{"formula": "N₂Ta", "sg": "P2₁/c", "xc": "r2SCAN meta-GGA", "calculated energy band gap [eV]": 0.47}